Simulation summary

Q: What does rev-vdW-DF2 give for F at a subsurface interstitial site of Si-terminated TaSi<sub>2</sub>(10-12) (most favorable subsurface site in the 2.15–4.3 Å depth range for the most weakly adsorbed atom at a coverage of 4.9 F atoms per nm² (5 per supercell), the rest left on the surface) (remark: a host atom moved far off its site)?
A: The maximum displacement d<sub>max</sub> of any host atom in response to all F in the supercell is 1.33 angstrom and the total strain energy of the substrate in the simulation cell, arising from all its F atoms is 2.60 eV.

Task: estimate the rev-vdW-DF2 result for interstitial phosphorus in the subsurface region of TiN(100) (most stable subsurface site at depths of 2.15 to 4.3 Å, 1.4 P per nm²) (remark: metastable, as a structure with a displaced host atom lies over 1 eV lower).
Answer: largest shift in a host atom's position 0.92 angstrom and E<sub>strain</sub>(host) 5.96 eV

Q: What does rev-vdW-DF2 give for the transition state for B diffusion into Nb(110) (between the most stable adsorbed and absorbed (≤ 2.15 Å deep) states of B, at 1.6 atoms/nm²)?
A: The largest shift in a host atom's position is 0.45 angstrom and the E<sub>strain</sub>(host) is 1.13 eV.

Task: estimate the rev-vdW-DF2 result for the transition state for F diffusion into Co/Si-terminated CoSi<sub>2</sub>(110) (between the most stable adsorbed and absorbed (≤ 2.15 Å deep) states of F, at 1.2 atoms/nm²).
Answer: largest shift in a host atom's position 0.84 angstrom and E<sub>strain</sub>(host) 2.79 eV

Task: estimate the rev-vdW-DF2 result for sulfur interstitial in the subsurface region of Ti(0001) (most stable subsurface site at depths of 2.15 to 4.3 Å, 1.9 S per nm²) (remark: magnetic, but relaxed without spin).
Answer: largest shift in a host atom's position 0.43 angstrom and E<sub>strain</sub>(host) 1.00 eV

Q: What does rev-vdW-DF2 give for an interstitial F atom in the subsurface layers of the Si/Ti-terminated TiSi(210) slab (axes b < c < a, the most weakly bound atom of an adsorbed layer of 5.1 F atoms/nm² (5 per cell), with the others left on the surface, most stable site 2.15 to 4.3 Å deep)?
A: The maximum displacement d<sub>max</sub> of any host atom in response to all F in the supercell is 0.86 angstrom and the total strain energy of the substrate in the simulation cell, arising from all its F atoms is 3.75 eV.

Q: What does rev-vdW-DF2 give for the transition state for diffusion of Si into the Al/Ru-terminated RuAl(110) surface (1.3 Si atoms/nm², between its most stable site on the surface and that 2.15 to 4.3 Å deep) (remark: the saddle leads to a state with a displaced host atom)?
A: The largest shift in a host atom's position is 0.91 angstrom and the E<sub>strain</sub>(host) is 4.79 eV.

Task: estimate the rev-vdW-DF2 result for B at a subsurface interstitial site of Al-terminated NiAl(100) (most stable subsurface site at depths of 2.15 to 4.3 Å, 1.5 B per nm²) (remark: run without spin, though it may be magnetic).
Answer: largest shift in a host atom's position 0.51 angstrom and E<sub>strain</sub>(host) 1.72 eV

Task: estimate the rev-vdW-DF2 result for nitrogen interstitial in the subsurface region of Ru(10-11) (N coverage 4.5 atoms/nm² (3 per cell), most weakly bound atom at its most stable subsurface site within 2.15 Å of the surface, the rest staying adsorbed).
Answer: maximum displacement d<sub>max</sub> of any host atom in response to all N in the supercell 0.88 angstrom and total strain energy of the substrate in the simulation cell, arising from all its N atoms 1.68 eV

Q: What does rev-vdW-DF2 give for atomic C on the Al-terminated γ-TiAl(110) surface (indices of the four-atom cell, 1.5 C atoms/nm², most stable site)?
A: The largest shift in a host atom's position is 0.11 angstrom and the E<sub>strain</sub>(host) is 0.14 eV.

Task: estimate the rev-vdW-DF2 result for the transition state for diffusion of N into the Si-terminated C49-TiSi2(021) surface (axes a < c < b, 1.2 N atoms/nm², between its most stable site on the surface and that up to 2.37 Å deep) (remark: the real surface would probably be partly covered by its own adatoms).
Answer: largest shift in a host atom's position 0.52 angstrom and E<sub>strain</sub>(host) 1.11 eV

Q: What does rev-vdW-DF2 give for subsurface interstitial F under the Al/Co-terminated CoAl(110) surface (the most weakly bound atom of an adsorbed layer of 4.4 F atoms/nm² (3 per cell), with the others left on the surface, most stable site up to 2.15 Å deep)?
A: The maximum displacement d<sub>max</sub> of any host atom in response to all F in the supercell is 0.55 angstrom and the total strain energy of the substrate in the simulation cell, arising from all its F atoms is 1.80 eV.

Task: estimate the rev-vdW-DF2 result for atomic O on the Si-terminated hexagonal MoSi2(10-11) surface (1.4 O atoms/nm², most stable site).
Answer: largest shift in a host atom's position 0.15 angstrom and E<sub>strain</sub>(host) 0.12 eV

Q: What does rev-vdW-DF2 give for atomic S on the ferromagnetically ordered Ni(100) surface (S areal density 1.8 nm⁻², minimum-energy site)?
A: The largest shift in a host atom's position is 0.07 angstrom and the E<sub>strain</sub>(host) is 0.08 eV.

Q: What does rev-vdW-DF2 give for the TS for inward diffusion of F at Sc-terminated ScSi(010) (axes c < a < b, the most weakly bound atom of an adsorbed layer of 5.2 F atoms/nm² (3 per cell), with the others left on the surface, between its most stable site on the surface and that up to 2.15 Å deep) (remark: the saddle leads to a state with another adatom moved)?
A: The maximum displacement d<sub>max</sub> of any host atom in response to all F in the supercell is 1.23 angstrom and the total strain energy of the substrate in the simulation cell, arising from all its F atoms is 2.64 eV.

Q: What does rev-vdW-DF2 give for hydrogen interstitial in the subsurface region of Rh(100) (most favorable subsurface site in the 2.15–4.3 Å depth range for the most weakly adsorbed atom at a coverage of 10.4 H atoms per nm² (6 per supercell), the rest left on the surface)?
A: The maximum displacement d<sub>max</sub> of any host atom in response to all H in the supercell is 0.07 angstrom and the total strain energy of the substrate in the simulation cell, arising from all its H atoms is 0.14 eV.